DFT results

Within HSE06 on r2SCAN geometries, β-Ga2O3 (C2/m) with Mo on 4.17% of the Ga sites (1.6×10²¹ cm⁻³) (periodic array of neutral dopants, site beside 6 O, at the undoped r2SCAN lattice, no spin-orbit coupling) (remark: not checked against measurements) is found to have a calculated mean energy of the lowest majority-spin Mo d level in the gap (above the valence band edge) of 2.36 eV, a calculated bottom of the lowest majority-spin Mo d level in the gap (above the valence band edge) of 2.33 eV, a calculated top of the lowest majority-spin Mo d level in the gap (above the valence band edge) of 2.39 eV, a filling of the lowest majority-spin Mo d level in the gap of 100 % and a share on Mo of the lowest majority-spin Mo d level in the gap of 81 %.